{"formula": "BeZnTe2", "sg": "Pmn21", "case": "+1.2% uniaxial strain along [001]", "xc": "r2SCAN+D3(BJ)-ATM", "mean electronic relative permittivity": 7.370, "long-wavelength refractive index (mean over directions)": 2.715}
{"formula": "BaCa3O4", "sg": "Pm-3m, #221", "xc": "DFT (PBEsol)", "mean electronic relative permittivity": 4.016, "long-wavelength refractive index (mean over directions)": 2.004, "birefringence (extraordinary less ordinary index)": 0.000}